First-principles data

r2SCAN+rVV10 predicts that Co substituting for Fe in ilmenite TiFeO3 in R-3 (1 in 8) has a density of states within about 0.4 eV of the Fermi level of 0.252 states/eV per atom, a spin polarisation near the Fermi level of -99.47 %, a net spin moment of the cell of 31 μB and a largest spin moment on one atom of 3.524 μB.

PBE predicts that Mn substituting for Fe in LiFeP in P4/nmm (1 in 8) (remark: doubtful) has a density of states within about 0.4 eV of the Fermi level of 0.501 states/eV per atom, a spin polarisation near the Fermi level of -11.00 %, a net spin moment of the cell of 1.534 μB and a largest spin moment on one atom of 1.487 μB.

PBEsol predicts that hafnium zirconium tungsten carbide (Hf2Zr2WC5) in R-3m, #166 has a density of states within about 0.4 eV of the Fermi level of 0.233 states/eV per atom.

PBE gives a neutral O vacancy (site 2 of 3) in Fe4O3F5 in Amm2, #38 (periodic cell with 24 atoms) a density of states within about 0.4 eV of the Fermi level of 0.483 states/eV per atom, a spin polarisation near the Fermi level of -7.47 %, a net spin moment of the cell of 1.144 μB and a largest spin moment on one atom of 3.662 μB.